Ti5TaAl2C4 (P-3m1), neutral Ti vacancy (site 1 of 3), 48-atom cell / DFT (r2SCAN) / avg. 1NN radial relaxation around the defect (+ outward, − inward) 0.052 Å / greatest distance moved by any host atom 0.056 Å
GaNiSc2 (P4/mmm), (110) face, 4.5 Å thick film / HISS (remark: doubtful: it includes the strain energy of another functional's geometry) / surface energy per unit area 1.39 J m-2